Calculated properties

## Pb2ZrTiO6 [I4mm]
PET-OMAD-S (machine-learned potential) results
remark: doubtful: it relaxed to a cell whose proportions differ from the given one's by over 8%
volume: 13.3 A^3/atom